Simulation summary

isolated neutral Li–Re atom pair, zero of energy at infinitely separated atoms, lowest electronic state obtained / scalar-relativistic MP2 (remark: not checked against measurements; lacks spin-orbit coupling, which matters here) / energy relative to the separated atoms at R = 0.7 Å: 121.9 eV / energy relative to the separated atoms at R = 0.8 Å: 74.44 eV / energy relative to the separated atoms at R = 0.9 Å: 46.01 eV / energy relative to the separated atoms at R = 1 Å: 28.73 eV / energy relative to the separated atoms at R = 1.1 Å: 18.29 eV / energy relative to the separated atoms at R = 1.2 Å: 12.05 eV
isolated neutral Ca–Os atom pair, zero of energy at infinitely separated atoms, lowest electronic state obtained / scalar-relativistic CCSD(T) (remark: not checked against measurements; lacks spin-orbit coupling, which matters here) / energy relative to the separated atoms at R = 1.6 Å: 7.078 eV / energy relative to the separated atoms at R = 1.8 Å: 2.289 eV / energy relative to the separated atoms at R = 2.2 Å: -0.371 eV
an isolated pair of neutral N and Sr atoms, lowest electronic state found, relative to the separate atoms / scalar-relativistic LDA (remark: not checked against measurements) / energy relative to the separated atoms at R = 0.15 Å: 8879.1 eV / energy relative to the separated atoms at R = 0.2 Å: 5161.8 eV / energy relative to the separated atoms at R = 0.25 Å: 3340.1 eV / energy relative to the separated atoms at R = 0.3 Å: 2225.7 eV / energy relative to the separated atoms at R = 0.35 Å: 1521.9 eV / energy relative to the separated atoms at R = 0.4 Å: 1071.3 eV
isolated neutral Sb–Bi atom pair, zero of energy at infinitely separated atoms, lowest electronic state obtained / scalar-relativistic LDA (remark: not checked against measurements; lacks spin-orbit coupling, which matters here) / energy relative to the separated atoms at R = 1.2 Å: 151.5 eV / energy relative to the separated atoms at R = 1.3 Å: 98.37 eV / energy relative to the separated atoms at R = 1.4 Å: 64.15 eV / energy relative to the separated atoms at R = 1.5 Å: 41.65 eV / energy relative to the separated atoms at R = 1.6 Å: 26.57 eV / energy relative to the separated atoms at R = 1.8 Å: 9.249 eV
isolated neutral Ar–Ag atom pair, zero of energy at infinitely separated atoms, lowest electronic state obtained / scalar-relativistic MP2 (remark: not checked against measurements) / energy relative to the separated atoms at R = 0.7 Å: 531.8 eV / energy relative to the separated atoms at R = 0.8 Å: 314.8 eV / energy relative to the separated atoms at R = 0.9 Å: 192.0 eV / energy relative to the separated atoms at R = 1 Å: 121.6 eV / energy relative to the separated atoms at R = 1.1 Å: 79.47 eV / energy relative to the separated atoms at R = 1.2 Å: 52.91 eV
isolated neutral Sn–Pt atom pair, zero of energy at infinitely separated atoms, lowest electronic state obtained / scalar-relativistic ωB97M-V (remark: not checked against measurements; lacks spin-orbit coupling, which matters here) / energy relative to the separated atoms at R = 1.1 Å: 200.9 eV / energy relative to the separated atoms at R = 1.2 Å: 129.8 eV / energy relative to the separated atoms at R = 1.3 Å: 84.03 eV / energy relative to the separated atoms at R = 1.4 Å: 53.33 eV / energy relative to the separated atoms at R = 1.5 Å: 32.67 eV / energy relative to the separated atoms at R = 1.6 Å: 19.07 eV
an isolated pair of neutral He and Ar atoms, lowest electronic state found, relative to the separate atoms / scalar-relativistic LDA (remark: the same calculation in r2SCAN missed its lab check on noble gases' repulsion below 80 eV) / energy relative to the separated atoms at R = 0.25 Å: 620.5 eV / energy relative to the separated atoms at R = 0.3 Å: 437.8 eV / energy relative to the separated atoms at R = 0.35 Å: 315.4 eV / energy relative to the separated atoms at R = 0.4 Å: 230.4 eV / energy relative to the separated atoms at R = 0.45 Å: 170.5 eV / energy relative to the separated atoms at R = 0.5 Å: 128.0 eV
isolated neutral B–Pd atom pair, zero of energy at infinitely separated atoms, lowest electronic state obtained / scalar-relativistic PBE0 (remark: not checked against measurements) / energy relative to the separated atoms at R = 1.5 Å: -2.498 eV